| Crystal | System | Method | Remark | O K-edge absorption onset at a cross section of 0.25 Mb [eV] | Spectral centroid Ec of the oxygen K-edge absorption in the range 528 to 548 eV [eV] | Energy of the sole O K-edge XANES peak [eV] |
|---|---|---|---|---|---|---|
| amorphous InGaZnO4 of low density (5.53 g/cm³) | O atom (neighbours Ga at 1.86 Å (which has 4 O), Ga at 1.88 Å (4 O), In at 2.13 Å (5 O)), defect-free, quenched sample 4, 1 eV broadening, energy scale calibrated to ZnO's measured peak | LAK with a full core hole on r²SCAN geometries | such values missed their lab check; a learned potential made the glass | 532.70 | 538.25 | 535.6 |